Calculated properties

- Ti5Mo3C2N2 (C2), B atom occupying a C lattice site (B(C)) (next to 3 Mo and 3 Ti), substituted fraction x = 1/6: DFT-PBEsol density of states within about 0.4 eV of the Fermi energy 0.636 states/eV per atom
- ecandrewsite (zinc metatitanate), Ag atom occupying a Ti lattice site (Ag(Ti)), substituted fraction x = 1/8: r²SCAN+rVV10 energy of substitution 11.6 eV